Calculated properties

Q: What does a mean-field microkinetic model on r²SCAN+rVV10//rev-vdW-DF2 (worse than guessing on published processes) give for NbSi2 thermal ALD with alternating NbBr5 and SiH3Cl pulses, NbBr5 first, on Si-terminated NbSi2(10-12) (doses: 10 Pa for 2 s then 100 Pa for 10 s, with 5 s purges) (remark: this model missed its lab check; some by-products' volatility is assumed; saturation is unsure, as dense layers rebuild the surface; no growth of NbSi2; that may be false, as this functional puts deposition too far uphill)?
A: The net Nb loading per cycle at T = 100 °C is 0.00 atoms/nm² and the net Si loading per cycle at T = 100 °C is 0.00 atoms/nm².